Calculated properties

| compound | space group | case | method | remark | result |
|---|---|---|---|---|---|
| ZrWO<sub>4</sub> | No. 141 | - | PBEsol | - | mean atomic volume 10 Å^3/atom |
| C<sub>8</sub>H<sub>12</sub>S<sub>4</sub> | No. 2 | at 3 GPa | mBEEF | doubtful | harmonic mean of the directional hole effective masses 2.420 m_0 |